## GaSi₂₃ (Pm-3n)
r²SCAN results
average Ga Bader charge: 0.40 e
average Si Bader charge: -0.02 e

## Cu₇AlSe₈ (C2)
r²SCAN results
enthalpy of formation: -0.34 eV per atom